| formula | system | theory | remark | result |
|---|---|---|---|---|
| CH3O3S⁻ binding to [Fe(H2O)6]³⁺ in water (giving [Fe(CH3O3S)(H2O)5]²⁺ + H2O) | ligand, in any protonation state: methanesulfonate | r²SCAN-D4/SMD//B3LYP-D4 with no outer waters | the same calculation in ωB97M-V/SMD missed its lab check; the method's mean absolute error on like measurements is 8.8 log units | log K for binding at 25 °C 7.7 |
| amorphous WO3 with 4.1 OH/nm² (model of the native oxide on W) | reaction MoCl5 → MoCl4* + Cl* at a full inhibitor layer of (dimethylamino)trimethylsilane (bound by SiMe3(NMe2) + H* → SiC3H9* + C2H7N; 2.7 per nm²), lateral cell area 1.46 nm², under 10 Pa of gas | transition-state theory on r²SCAN+rVV10 | not checked against measurements; a higher saddle may lie on the way; a surface atom is drawn up, over an unknown barrier; an unconfirmed saddle; one patch of a glass that a learned potential made; the product can fall back, so it assumes a further step that takes 1 s; with estimated vibrations | log10 of the net turnover frequency in s⁻¹ at 250 °C, neglecting competing reactions -11.2; log10 of the net turnover frequency in s⁻¹ at 400 °C, neglecting competing reactions -11.7; log10 of the net turnover frequency in s⁻¹ at 550 °C, neglecting competing reactions -12.0 |
| one Zn atom on free-standing graphene with a four-atom hole (one C and its three neighbours) whose 6 rim atoms each carry one H | - | HSE06+rVV10 on r²SCAN+rVV10 geometries | not checked against measurements | ΔE‡ for passage through the sheet, relative to the landing site 1.61 eV |
| N adatom on free-standing monolayer h-BN | - | r²SCAN+rVV10 | not checked against measurements | E^f[D^0] with N2(g) as the reservoir 4.59 eV; neutral-state formation energy at the B-rich chemical potential limit 7.28 eV; neutral-state formation energy at the N-rich chemical potential limit 4.59 eV |